Simulation summary

Formula  Symmetry  Functional  Result
Nb2SiTe4  P2/m  r²SCAN+rVV10  band centre from the Fermi level (filled shells, Te 5p) -3.16 eV
Hg3Ga2I2  P2/m  r²SCAN+rVV10  band centre from the Fermi level (filled shells, I 5p) -3.76 eV
RbGdCuTe3  Cmcm  r²SCAN+rVV10  band centre from the Fermi level (filled shells, Cu 3d) -2.17 eV; electrons per atom (filled shells, Te 5s) 1.8; band centre from the Fermi level (filled shells, Te 5s) -10.32 eV; electrons per atom (filled shells, Te 5p) 4.7; band centre from the Fermi level (filled shells, Te 5p) -1.81 eV
BaYbAsBr  R3m  r²SCAN+rVV10  band centre from the Fermi level (filled shells, As 4s) -10.17 eV; electrons per atom (filled shells, As 4p) 4.4; band centre from the Fermi level (filled shells, As 4p) -2.16 eV; electrons per atom (filled shells, Br 4p) 5.5; band centre from the Fermi level (filled shells, Br 4p) -5.90 eV
AuSn2As3  Cc  r²SCAN+rVV10  band centre from the Fermi level (filled shells, As 4s) -11.57 eV; electrons per atom (filled shells, As 4p) 3.6; band centre from the Fermi level (filled shells, As 4p) -3.77 eV
In2Sb3  R-3m  r²SCAN+rVV10  band centre from the Fermi level (filled shells, Sb 5p) -3.05 eV
Bi4As3Se  Pm  r²SCAN+rVV10  band centre from the Fermi level (filled shells, As 4p) -3.26 eV; electrons per atom (filled shells, Se 4p) 4.5; band centre from the Fermi level (filled shells, Se 4p) -3.73 eV
La4AsP2S  Imma  r²SCAN+rVV10  band centre from the Fermi level (filled shells, As 4p) -2.28 eV; electrons per atom (filled shells, P 3p) 3.8; band centre from the Fermi level (filled shells, P 3p) -2.40 eV; electrons per atom (filled shells, S 3p) 4.6; band centre from the Fermi level (filled shells, S 3p) -4.15 eV
Cs4NaCe3Se8  R-3m  r²SCAN+rVV10  band centre from the Fermi level (filled shells, Se 4p) -1.89 eV
La2Cu3AuAs4  P-4m2  r²SCAN  band centre from the Fermi level (filled shells, Au 5d) -5.56 eV; electrons per atom (filled shells, As 4s) 1.6; band centre from the Fermi level (filled shells, As 4s) -11.73 eV; electrons per atom (filled shells, As 4p) 3.9; band centre from the Fermi level (filled shells, As 4p) -4.04 eV
RbPtUSe3  Cmcm  r²SCAN+rVV10  band centre from the Fermi level (filled shells, U 5f) -0.79 eV; electrons per atom (filled shells, Se 4p) 4.4; band centre from the Fermi level (filled shells, Se 4p) -3.20 eV
PuBi (plutonium monobismuthide)  Fm-3m  r²SCAN+rVV10  band centre from the Fermi level (filled shells, Bi 6p) -2.01 eV
Zr4GeC2Bi  P-6m2  r²SCAN  band centre from the Fermi level (filled shells, C 2p) -3.44 eV; electrons per atom (filled shells, Bi 6s) 1.7; band centre from the Fermi level (filled shells, Bi 6s) -11.75 eV; electrons per atom (filled shells, Bi 6p) 3.4; band centre from the Fermi level (filled shells, Bi 6p) -3.65 eV
Ba2GaGeAs  Pmmn  r²SCAN+rVV10  band centre from the Fermi level (filled shells, As 4p) -1.73 eV
Y4SbPTe2  P2/m  r²SCAN+rVV10  band centre from the Fermi level (filled shells, P 3p) -3.39 eV; electrons per atom (filled shells, Te 5s) 1.6; band centre from the Fermi level (filled shells, Te 5s) -12.44 eV; electrons per atom (filled shells, Te 5p) 4.6; band centre from the Fermi level (filled shells, Te 5p) -4.07 eV
Y6SbTe3Se2  C2/m  r²SCAN+rVV10  band centre from the Fermi level (filled shells, Te 5s) -12.72 eV; electrons per atom (filled shells, Te 5p) 4.6; band centre from the Fermi level (filled shells, Te 5p) -4.34 eV; electrons per atom (filled shells, Se 4p) 4.5; band centre from the Fermi level (filled shells, Se 4p) -5.33 eV